Calculated properties

crystal	symmetry	system	functional	remark	result
single Ag atom adsorbed on W(110) at a biaxial strain of −1.5%	-	-	r2SCAN+rVV10	not checked against measurements	surface migration energy by the hopping mechanism, easiest direction 0.211 eV
monoclinic zirconium dioxide	-	Ti-O pair (Ti_Zr–O_i), charge +1, spin 1/2, about C1 symmetry, nucleus: O with 3 Zr at 2.06 to 2.14 Å and 1 O at 2.27 Å, 2.27 Å from the atom with the most spin	DD-PBE0 on HSE06 geometries	-	isotropic hyperfine interaction with the oxygen-17 nucleus -21.4 MHz; axial component of the ¹⁷O hyperfine tensor, (A∥ − A_iso)/2 -22.2 MHz; ¹⁷O quadrupole coupling constant -1.26 MHz; atomic spin population (Voronoi partitioning) 0.130 electrons
a Si dangling bond (backed by two N and one O) with Al in place of the Si near the interface of SiO2 on Si3N4	-	0.7 Å into the amorphous Si3N4 from interface 2	HISS	one site in one model; one charge is only metastable; the glass itself may hold the carrier; the same calculation in HSE06 missed its lab check	thermodynamic transition level ε(-1/-2) relative to the valence band maximum of amorphous Si3N4 5.30 eV
decomposition of adsorbed SiH3 to adsorbed SiH2 and adsorbed H on silicon-terminated HfSi(210) (indexed with b < c < a)	-	-	rev-vdW-DF2	this method missed its lab check	activation barrier relative to the adsorbed reactant 0.23 eV
the reactant complex of the gas-phase ligand exchange Ru(CH2CHCH2)2(cod) + AlCl3 → Ru(CH2CHCH2)(cod)Cl + Al(CH2CHCH2)Cl2	-	singlet; cod: 1,5-cyclooctadiene	ωB97M-V//ωB97X-D3(BJ)	not checked against measurements	H(298 K) − ΣH(free reactants, 298 K) -67.7 kJ mol⁻¹
2H-aluminum nitride	-	Li-S pair (Li_Al–S_N), charge +2, spin 3/2, about C3v symmetry, nucleus: Al with 4 N at 1.85 to 1.94 Å and 1 Li at 2.58 Å, 1.94 Å from the atom with the most spin, mean of 3 alike	DFT-HSE06	the ground state is unsure; the isotropic part lacks core polarization	isotropic hyperfine parameter a for ²⁷Al -7.62 MHz; ²⁷Al anisotropic hyperfine constant b (A∥ = a + 2b) 0.87 MHz
diamond cubic silicon	Fd-3m	B-N pair (B_Si–N_Si), total magnetic moment 0 μB for q = 0 and 1 μB for q = -1	DD-r2SCAN + one-dimensional multiphonon theory with HSE06 coupling	such values missed their lab check badly, and real capture can be far faster	electron capture cross section by direct multiphonon emission at 300 K for the defect in charge state 0 7e-16 cm²
non-crystalline In–Ga–Zn oxide with [In]:[Ga]:[Zn] = 10:1:1	-	O atom (bonded to 3 In and 1 Ga; 2.95 Å from the defect) at an O vacancy (charge +2; the missing O was bonded to 3 In and 1 Ga; nearest metals Ga at 2.2 Å, In at 2.3 Å, In at 2.8 Å and Ga at 3.9 Å)	HSE06 on r2SCAN geometries	such values missed their lab check; a learned potential made the glass; includes a lasting rearrangement of the glass	¹⁷O quadrupole coupling constant (C_Q) -2.14 MHz
a bilayer of PtSSe (S-Pt-Se from the bottom) on SnS2 sliding from AbC AcB to AbC BaC stacking	-	sites lettered from the bottom, anions in capitals, strained to a common lattice	DFT (LDA)	not checked against measurements; the LDA lacks long-range dispersion	E_b in AbC BaC stacking 12.79 meV Å⁻²
HZO (HfZrO4)	Pc	Al-W pair (Al_Hf–W_Hf), polar orthorhombic phase, Hf and Zr in alternate (001) planes, charge -2, spin 3/2, about C1 symmetry, nucleus: Hf with 7 O at 2.03 to 2.27 Å, 3.41 Å from the atom with the most spin	PBEsol on HSE06 geometries	-	atomic spin population (Voronoi partitioning) 0.013 electrons
an O vacancy in amorphous In-Ga-Zn oxide (In:Ga:Zn = 1:2:1)	-	mean over sites	HSE06 + transition-state theory with r2SCAN prefactors	a learned potential made the glass; not checked against measurements	log10(k/s⁻¹) for the lowest-barrier vacancy jump at 100 °C, q = +2 4.8
sapphire (aluminum oxide)	-	N-Cu pair (N_O–Cu_i), charge +1, spin 1/2, about C1 symmetry, nucleus: N with 4 Al at 1.88 to 2.00 Å and 1 Cu at 1.90 Å, part of the defect, 1.9 Å from the atom with the most spin	r2SCAN on HSE06 geometries	-	¹⁴N nuclear quadrupole coupling constant 2.18 MHz; atomic spin population (Voronoi partitioning) 0.196 electrons
Ru2Al3	I4/mmm	free-standing 1.86 nm thick (101) film, 31 atomic layers, both faces Al-terminated and cut 0.58 Å above the next Al layer, 300 K, current along [010]	RPBE on rescaled r2SCAN geometries	not checked against measurements	G_ball/W (ΔE_F = -0.2 eV) 11.9 G₀/nm; G_ball/W (ΔE_F = -0.1 eV) 14.3 G₀/nm; G_ball/W (ΔE_F = +0.1 eV) 10.9 G₀/nm; G_ball/W (ΔE_F = +0.2 eV) 9.54 G₀/nm
thermal ALD of Ni on Ni(111) from Ni(CO)4, then O2, then NH3	-	doses: 10 Pa for 2 s then 100 Pa for 10 s then 100 Pa for 10 s, with 5 s purges	a mean-field microkinetic model on r2SCAN+rVV10//rev-vdW-DF2 (worse than guessing on published processes)	this model missed its lab check; the model has no sink for the precursor's carbon, so any that stays limits growth; saturation is unsure, as dense layers rebuild the surface	onset temperature of the ALD window in a scan from 50 to 400 °C 100 °C
amorphous SiOCN with 11% H (modelled as Si40O40N18C10H14)	-	reaction Si-O + H2S → Si-SH + H-O of one molecule with one Si-O bond, at one 1.68 Å bond picked for a low product, with the attacked Si bonded to 2 O, 1 N and 1 C, and the leaving O to 2 Si at an angle of 153° to the bond	transition-state theory on r2SCAN+rVV10	not checked against measurements; the glass is a bond-switching model; no tunnelling or back reaction	log10 of the pre-exponential factor in s⁻¹ at 900 °C, including the zero-point contribution 11.4
SiCl4* → SiCl3* + Cl* on Si-terminated NbSi2(10-12) with 13.7 Si/nm² preadsorbed	-	lateral cell area: 1.53 nm²	harmonic transition-state theory on r2SCAN+rVV10//rev-vdW-DF2	the same calculation in rev-vdW-DF2 missed its lab check on clean surfaces' barriers; the layer has a lower arrangement that the search missed; may be too fast, as any rise to the separated fragments isn't counted	log10 k_fwd (s⁻¹) at 200 °C 7.4; log10 k_fwd (s⁻¹) at 300 °C 8.2; log10 k_fwd (s⁻¹) at 400 °C 8.8; reactive sticking coefficient at 300 °C (log10) -3.9
diffusion of the interstitial N along the coincidence interface of tetragonal MoSi2(110) with Ru(0001)	-	7:19 lattice match, 4.2° rotation, strains of 1.6% and 1.3% in Ru	DFT-PBEsol	the same calculation in r2SCAN missed its lab check; an idealized interface	ΔE_seg (reference: same defect in bulk MoSi2, negative = segregation favored) -2.40 eV
Si3H8 adsorbed on Si-terminated tetragonal WSi2(112) precovered with 12.9 O per nm²	-	1.24 nm² cell	RPBE//rev-vdW-DF2	the same calculation in rev-vdW-DF2 missed its lab check on clean surfaces; the surface itself rearranges; it may split as it lands; may include a further rebuilding of the surface	ΔE_ads (negative for stable adsorption) 0.40 eV; shift in adsorption energy vs. the clean surface (positive if weaker) 0.12 eV
non-crystalline In–Ga–Zn oxide with [In]:[Ga]:[Zn] = 3:1:1	-	Zn atom (bonded to 3 O; to 4 O without the defect; 1.79 Å from the defect) at an O vacancy (charge 0; the missing O was bonded to 2 In and 2 Zn; nearest metals Zn at 1.6 Å, Zn at 1.8 Å, In at 1.8 Å, In at 2.5 Å and Zn at 3.7 Å)	LAK on r2SCAN geometries	such values missed their lab check; a learned potential made the glass	⁶⁷Zn quadrupolar coupling constant C_Q 19.5 MHz
bare Co(0001) surface	-	ordered monolayer of the phosphonic acid C18H39O3P (R-PO(OH)2 → RPO3* + H2, R = octadecyl), packing density 3.81 molecules/nm², 1 per supercell	r2SCAN+rVV10 on rev-vdW-DF2 geometries	this kind of calculation missed its lab check; such changes were mostly too negative	Φ_coated − Φ_uncoated -0.80 eV
SiH2Cl2 adsorbed on bare diamond(100), with symmetric dimers (2×1)	-	coverage 0.99 per nm², intact	rev-vdW-DF2//r2SCAN+rVV10	the same calculation in r2SCAN+rVV10 missed its lab check; at best metastable, as a reacted form is lower in r2SCAN+rVV10	binding energy to the surface (negative if bound) -0.37 eV
O-vacancy defect in amorphous Ga2O3	-	mean value over the sites	DFT-r2SCAN	a learned potential made the glass; not checked against measurements; the RPA puts such levels lower in energy	E_c − ε(+2/0) 0.25 eV; CTL (+2/0) depth from the CBM, including any downhill hop at each charge 0.08 eV
the aqueous equilibrium [TaO(OH)4(H2O)]⁻ + C6H6O ⇌ [Ta(C6H5O)(OH)5]⁻ + H2O	-	ligand, in any protonation state: phenolate	PBE0-D3(BJ)/SMD//B3LYP-D4 with no outer waters	not checked against measurements, and ωB97M-V/SMD's mean absolute error on binding constants is 9.3 log units	logarithm of the equilibrium constant (log_10 K) at 25 °C 1.6
dangling bond on a silicon atom with two Si and one O nearest neighbors, in the vicinity of the Al2O3/Si(001) interface	-	0.6 Å into the Si from interface 2, the lower (001) face of Si against Al2O3, total charge 0, reaction: Si-H + H2O → Si-OH + H2	DFT-HSE06	one path at one site in one model; not checked against measurements	E_TS − E_IS 1.46 eV; reverse energy barrier 1.69 eV; energy of the final state relative to the initial state -0.23 eV
amorphous oxide of In and Zn in the atomic ratio 2:1	-	Zn atom (bonded to 4 O; 2.49 Å from the defect) at interstitial H (charge +1; as a hydroxyl; nearest metals Zn at 2.4 Å, Zn at 2.5 Å, In at 2.6 Å, Zn at 2.6 Å and Zn at 3.0 Å)	DFT-r2SCAN	not checked against measurements; a learned potential made the glass; without the cell's charged background, about 0.2 eV higher per unit of positive charge; with the core hole its sign may differ	initial-state ΔBE(Zn 1s) vs. the Zn mean in the defect-free film 0.16 eV; initial-state Zn 1s core-level shift (CLS) from the same atom's binding energy in the pristine structure -0.13 eV
ruthenium metal (Ru)	P6_3/mmc	ordered alloy with Al substituting for 1 of 16 Ru atoms, neutral Ru15Al supercell, space group P-6m2, uniaxial tension along [0001], all other stress components relaxed	DFT-r2SCAN	run without spin, though a magnetic state lies lower at the highest stress	transverse strain perpendicular to the loading direction and to [2-1-10] at 15% tensile strain -2.9 %; transverse strain perpendicular to the loading direction and to [2-1-10] at 17.5% tensile strain -3.3 %
amorphous oxide of In and Zn in the atomic ratio 1:3	-	Zn atom (bonded to 4 O; 2.67 Å from the defect) at an O vacancy with one H 3.2 Å away (charge -1; as H on metal; the missing O was bonded to 4 Zn; the metals nearest to the vacant site are Zn at 1.5 Å, Zn at 1.6 Å, Zn at 2.0 Å, Zn at 2.7 Å and Zn at 3.2 Å)	LAK on r2SCAN geometries	such values missed their lab check; a learned potential made the glass; it may ionize in a larger cell; metals trap two of the electrons, and in HSE06 such forms are almost never as stable as charge +1	⁶⁷Zn quadrupolar coupling constant C_Q 30.5 MHz
aqueous-phase HF2⁻ attack cleaving the Ge–N linkage of the GeF3-NH2 cluster representing an oxidized germanium nitride surface	-	3 additional explicit water molecules, 1 M etchant, associative mechanism	ωB97M-V/C-PCM//B3LYP-D4	this method missed its lab check; the change with temperature is unreliable; another path, with a much lower barrier, may be taken instead	base-10 logarithm of the per-bond Eyring rate in s⁻¹ at 80 °C and an etchant concentration of 1 mol L⁻¹ 3.8
BaF2 surface with (111) orientation	-	top Ba atom (originally bonded to 7 F) carrying 1 H (the surface has 1 F fewer), A = 1.48 nm² per surface cell	r2SCAN+rVV10	-	Bader charge of the Ba atom 1.68 e; Ba atom outward displacement 0.00 angstrom; smallest bond length linking the barium atom to the surface 2.63 angstrom; number of bonds still linking the Ba atom to the surface 6
amorphous InGaZnO4	-	O atom (bonded to 4 Zn; 3.19 Å from the defect) at an O vacancy with one H 3.5 Å away (charge -1; as H on metal; the missing O was bonded to 3 In and 1 Zn; the metals nearest to the vacant site are Zn at 1.5 Å, Zn at 1.7 Å, Zn at 1.8 Å, Zn at 2.4 Å and Zn at 3.2 Å)	DFT-r2SCAN	such values missed their lab check; a learned potential made the glass; metals trap two of the electrons, and in HSE06 such forms are almost never as stable as charge +1; includes a lasting rearrangement of the glass	¹⁷O quadrupole coupling constant (C_Q) 0.93 MHz; quadrupolar asymmetry parameter η_Q 0.70
cubic indium(III) arsenide (InAs)	F-43m	pure shear stress on the (110) plane in the [1-10] direction	DFT-r2SCAN	this method missed its lab check; another distortion may set in much earlier	ideal shear strength (first maximum of the true stress) 4.66 GPa; ratio of ideal shear strength to shear modulus 0.248
amorphous In-Ga-Zn oxide (In:Ga:Zn = 3:2:1)	-	O atom (bonded to 3 In and 1 Zn; 2.89 Å from the defect) at interstitial H (charge -1; as H on metal; nearest metals In at 1.8 Å, Ga at 2.4 Å, Ga at 2.9 Å, In at 2.9 Å and Zn at 3.0 Å)	DFT-r2SCAN	not checked against measurements; a learned potential made the glass; usually not the lowest form at this charge; without the cell's charged background, about 0.2 eV higher per unit of positive charge; with the core hole its sign may differ	initial-state ΔBE(O 1s) vs. the O mean in the defect-free film 0.15 eV; initial-state O 1s core-level shift (CLS) from the same atom's binding energy in the pristine structure 0.04 eV